Sc2RuIn (space group P4/mmm) was studied in PBEsol (remark: not checked against measurements), where its electron-phonon coupling constant λ equals 0.211, its transport electron-phonon coupling constant λ_tr (along a) equals 0.226, its transport electron-phonon coupling constant λ_tr (along c) equals 0.230 and its logarithmic average phonon energy ω_log equals 15.9 meV.
Within r²SCAN+rVV10, wurtzite-structure AlN with 16.7% of its cation sites occupied by Lu (fully relaxed Al40Lu8N48 supercell, one special quasi-random structure) (remark: this method missed its lab check) is found to have an electromechanical coupling kt² of 11.1 %.